With LAK on r2SCAN geometries, we obtain for a Ga atom (neighbours O at 1.85, 1.85, 1.86 and 1.92 Å; nearest metal Ga at 3.00 Å; 2.15 Å from the defect) at an O vacancy with one H 2.3 Å away (charge 0; as H on metal; the missing O was bonded to 3 Ga; the metals nearest to the vacant site are Ga at 1.8 Å, Ga at 2.0 Å, Ga at 2.2 Å, Ga at 3.1 Å and Zn at 3.4 Å) in amorphous gallium-zinc oxide (5:1 Ga:Zn) (remark: a learned potential made the glass; this form is never the stable one in HSE06) an integrated s spin density within the atom's PAW sphere of 0.001 electrons, a l = 1 projected spin population in the atom's PAW augmentation sphere of 0.007 electrons and a net spin of d character in the atom's projector augmented-wave sphere of 0.008 electrons.
Calculations on an O atom (neighbours Ga at 1.96 Å (which has 3 O), Ga at 2.06 Å (5 O), In at 2.16 Å (5 O), Zn at 2.16 Å (5 O); 4.1 Å from the defect) at an O vacancy holding one H (charge 0; as H on metal; the missing O was bonded to 2 Ga and 1 Zn; nearest metals Ga at 1.7 Å, Zn at 1.9 Å, Ga at 2.3 Å, Zn at 3.0 Å and In at 3.4 Å) in non-crystalline In–Ga–Zn oxide with [In]:[Ga]:[Zn] = 2:1:2 with HSE06 on r2SCAN geometries (remark: a learned potential made the glass; it may ionize in a larger cell; this form is never the stable one in HSE06) yield an integrated s spin density within the atom's PAW sphere of 0.009 electrons and a l = 1 projected spin population in the atom's PAW augmentation sphere of 0.044 electrons.
With r2SCAN meta-GGA, we obtain for an O atom (neighbours Zn at 1.90 Å (which has 3 O), Zn at 1.93 Å (3 O), Zn at 1.99 Å (4 O), Zn at 2.08 Å (4 O); H at 2.29 Å; 1.85 Å from the defect) at an O vacancy with one H 4.0 Å away (charge 0; as H on metal; the missing O was bonded to 1 Ga and 3 Zn; the metals nearest to the vacant site are Zn at 1.6 Å, Zn at 1.7 Å, Zn at 1.8 Å, Zn at 3.5 Å and Zn at 3.5 Å) in non-crystalline In–Ga–Zn oxide with [In]:[Ga]:[Zn] = 1:3:6 (remark: a learned potential made the glass; this form is never the stable one in HSE06) an integrated s spin density within the atom's PAW sphere of 0.005 electrons and a l = 1 projected spin population in the atom's PAW augmentation sphere of 0.105 electrons.
With HSE06 on r2SCAN geometries, we obtain for an O atom (neighbours Zn at 1.88 Å (which has 3 O), Zn at 1.95 Å (4 O), In at 2.10 Å (3 O); 4.09 Å from the defect) at an O vacancy holding one H (charge 0; as H on metal; the missing O was bonded to 2 In and 1 Zn; nearest metals In at 2.1 Å, Zn at 2.2 Å, In at 2.4 Å, Ga at 3.1 Å and Ga at 3.8 Å) in amorphous InGaZnO4 of low density (4.75 g/cm³) (remark: a learned potential made the glass; it may ionize in a larger cell; this form is never the stable one in HSE06) an integrated s spin density within the atom's PAW sphere of 0.011 electrons and a l = 1 projected spin population in the atom's PAW augmentation sphere of 0.072 electrons.
With HSE06 on r2SCAN geometries, we obtain for an O atom (neighbours In at 2.09 Å (which has 5 O), In at 2.09 Å (4 O), In at 2.20 Å (6 O), Zn at 2.21 Å (5 O); 2.74 Å from the defect) at an O vacancy with one H 2.3 Å away (charge 0; as H on metal; the missing O was bonded to 3 In and 1 Zn; the metals nearest to the vacant site are In at 1.9 Å, In at 2.0 Å, In at 2.7 Å, Zn at 2.7 Å and In at 3.4 Å) in non-crystalline In–Ga–Zn oxide with [In]:[Ga]:[Zn] = 5:1:3 (remark: a learned potential made the glass; the structure isn't a minimum in HSE06; this form is never the stable one in HSE06) an integrated s spin density within the atom's PAW sphere of 0.004 electrons and a l = 1 projected spin population in the atom's PAW augmentation sphere of 0.048 electrons.
With HSE06 on r2SCAN geometries, we obtain for an In atom (neighbours O at 2.04, 2.06, 2.08 and 2.08 Å; nearest metal Zn at 3.10 Å; 4.53 Å from the defect) at an O vacancy holding one H (charge 0; as H on metal; the missing O was bonded to 1 Ga and 2 Zn; nearest metals Ga at 1.9 Å, Zn at 2.0 Å, Zn at 2.3 Å, In at 2.8 Å and Zn at 3.5 Å) in non-crystalline In–Ga–Zn oxide with [In]:[Ga]:[Zn] = 1:1:4 (remark: a learned potential made the glass; it may ionize in a larger cell; this form is never the stable one in HSE06) an integrated s spin density within the atom's PAW sphere of 0.002 electrons, a l = 1 projected spin population in the atom's PAW augmentation sphere of -0.001 electrons and a net spin of d character in the atom's projector augmented-wave sphere of 0.000 electrons.
Calculations on an O atom (neighbours Zn at 2.00 Å (which has 4 O), In at 2.07 Å (4 O), In at 2.28 Å (6 O), In at 2.37 Å (5 O); 3.18 Å from the defect) at an O vacancy with one H 2.9 Å away (charge 0; as H on metal; the missing O was bonded to 3 In; the metals nearest to the vacant site are In at 2.1 Å, In at 2.5 Å, In at 2.6 Å, Ga at 2.7 Å and Ga at 3.1 Å) in non-crystalline In–Ga–Zn oxide with [In]:[Ga]:[Zn] = 2:1:3 with HSE06 on r2SCAN geometries (remark: a learned potential made the glass; the structure isn't a minimum in HSE06; it may ionize in a larger cell; this form is never the stable one in HSE06) yield an integrated s spin density within the atom's PAW sphere of 0.009 electrons and a l = 1 projected spin population in the atom's PAW augmentation sphere of 0.044 electrons.
With HSE06 on r2SCAN geometries, we obtain for an In atom (neighbours O at 2.13, 2.15, 2.15, 2.19 and 2.21 Å; nearest metal In at 3.29 Å; 5.07 Å from the defect) at an O vacancy holding one H (charge 0; as H on metal; the missing O was bonded to 1 In, 1 Ga and 1 Zn; nearest metals Ga at 2.0 Å, In at 2.1 Å, Zn at 2.5 Å, Zn at 3.3 Å and Zn at 3.7 Å) in non-crystalline In–Ga–Zn oxide with [In]:[Ga]:[Zn] = 5:1:6 (remark: a learned potential made the glass; it may ionize in a larger cell; this form is never the stable one in HSE06) an integrated s spin density within the atom's PAW sphere of 0.002 electrons, a l = 1 projected spin population in the atom's PAW augmentation sphere of 0.001 electrons and a net spin of d character in the atom's projector augmented-wave sphere of 0.000 electrons.
Calculations on an In atom (neighbours O at 2.13, 2.14, 2.17, 2.20, 2.24 and 2.62 Å; nearest metal Ga at 3.01 Å; 4.86 Å from the defect) at an O vacancy holding one H (charge 0; as H on metal; the missing O was bonded to 2 In and 2 Ga; nearest metals Ga at 1.9 Å, Ga at 2.1 Å, In at 2.2 Å, In at 2.6 Å and Ga at 3.4 Å) in amorphous indium-gallium oxide (2:1 In:Ga) with LAK on r2SCAN geometries (remark: a learned potential made the glass; the structure isn't a minimum in HSE06; it may ionize in a larger cell; this form is never the stable one in HSE06) yield an integrated s spin density within the atom's PAW sphere of 0.005 electrons, a l = 1 projected spin population in the atom's PAW augmentation sphere of 0.003 electrons and a net spin of d character in the atom's projector augmented-wave sphere of 0.000 electrons.
Calculations on a Ga atom (neighbours O at 1.86, 1.86, 1.97 and 2.01 Å; nearest metal Ga at 2.66 Å; 1.8 Å from the defect) at an O vacancy with one H 3.0 Å away (charge 0; as H on metal; the missing O was bonded to 3 Ga; the metals nearest to the vacant site are Ga at 1.2 Å, Ga at 1.8 Å, Ga at 2.5 Å, Ga at 3.1 Å and Ga at 3.2 Å) in amorphous Ga$_{2}$O$_{3}$ with LAK on r2SCAN geometries (remark: a learned potential made the glass; this form is never the stable one in HSE06) yield an integrated s spin density within the atom's PAW sphere of 0.019 electrons, a l = 1 projected spin population in the atom's PAW augmentation sphere of 0.029 electrons and a net spin of d character in the atom's projector augmented-wave sphere of 0.020 electrons.
Calculations on an In atom (neighbours O at 2.10, 2.15, 2.18, 2.18, 2.25 and 2.39 Å; nearest metal Ga at 3.07 Å; 4.1 Å from the defect) at an O vacancy with one H 6.0 Å away (charge 0; as H on metal; the missing O was bonded to 1 In and 2 Ga; the metals nearest to the vacant site are In at 2.0 Å, Zn at 2.2 Å, Ga at 2.5 Å, Ga at 3.0 Å and In at 3.1 Å) in non-crystalline In–Ga–Zn oxide with [In]:[Ga]:[Zn] = 2:3:1 with LAK on r2SCAN geometries (remark: a learned potential made the glass; this form is never the stable one in HSE06) yield an integrated s spin density within the atom's PAW sphere of 0.008 electrons, a l = 1 projected spin population in the atom's PAW augmentation sphere of 0.004 electrons and a net spin of d character in the atom's projector augmented-wave sphere of 0.001 electrons.
With LAK on r2SCAN geometries, we obtain for a Ga atom (neighbours O at 1.82, 1.82 and 1.88 Å; H at 1.58 Å; nearest metal Zn at 3.07 Å; 1.58 Å from the defect) at an O vacancy holding one H (charge 0; as H on metal; the missing O was bonded to 2 Ga and 1 Zn; nearest metals Ga at 1.7 Å, Ga at 2.0 Å, Zn at 2.1 Å, Zn at 2.5 Å and Zn at 3.4 Å) in amorphous Ga-Zn oxide (Ga:Zn = 1:2) (remark: a learned potential made the glass; this form is never the stable one in HSE06) an integrated s spin density within the atom's PAW sphere of 0.016 electrons, a l = 1 projected spin population in the atom's PAW augmentation sphere of 0.022 electrons and a net spin of d character in the atom's projector augmented-wave sphere of 0.004 electrons.